compound & space group & functional & calculated energy gap [eV] \\
\hline
hexagonal barium strontium niobium oxide Ba3SrNb2O9 & P63/mmc & hybrid DFT (HSE06) & 4.96 \\